Computed values

fluorinated (0001)-oriented alpha-phase Al2O3, fluorine areal density 15.3×10¹⁴ cm⁻², reaction Al(OCH3)2* + F* + Si(CH3)3(OCH3)(g) → Al(OCH3)3* + SiF(CH3)3(g) at a top Al atom (originally bonded to 3 O and 3 F), lateral cell area of 1.37 nm²
functional: RPBE//r2SCAN+rVV10
remark: not checked against measurements; a state may be metastable
reaction energy of the ligand's uptake: 0.36 eV

Cl-covered monoclinic HfO2(-111), 9.2 Cl atoms/nm², reaction Hf(hfac)* + Cl* + Hhfac(g) → Hf(hfac)2* + HCl(g) at a top Hf atom (originally bonded to 4 O and 3 Cl), lateral cell area of 1.31 nm²
functional: rev-vdW-DF2//r2SCAN+rVV10
remark: not checked against measurements; includes the strain of a crowded layer; may include a rearrangement of the surface
reaction energy of the ligand's uptake: -0.19 eV